DFT results

thermal ALD of Ir on Ir(111) from Ir(C2H4)2Cp, then O2, doses: 10 Pa for 2 s then 100 Pa for 10 s, with 5 s purges / a mean-field microkinetic model on RPBE//rev-vdW-DF2 (worse than guessing on published processes) (remark: this model missed its lab check; the model has no sink for the precursor's carbon, so any that stays limits growth; etching; that may be false, as this functional puts deposition too far uphill; etching may be this functional's error) / net growth per cycle (GPC) of Ir at 100 °C: -40 atoms/nm² / net growth per cycle (GPC) of Ir at 200 °C: -1300 atoms/nm² / net growth per cycle (GPC) of Ir at 300 °C: -12000 atoms/nm² / net growth per cycle (GPC) of Ir at 400 °C: -49000 atoms/nm²